Calculated properties

Task: estimate the WC result for Co₄N in Pm3̄m (+1% uniaxial strain along [111]).
Answer: magnetization M 1.24 μB per atom

Task: estimate the PBEsol+SOC result for SrFeF6 in R-3.
Answer: magnetization M 0.25 μB per atom

Q: What does HSE06 give for Co₈Pd in I4/mmm (+2% biaxial strain in the (001) plane) (remark: doubtful: it relaxed to a cell whose proportions differ from the given one's by over 8%)?
A: The magnetization M is 1.83 μB per atom.

Task: estimate the r²SCAN+D3(BJ) result for AuRh in I4₁/amd.
Answer: magnetization M 0.54 μB per atom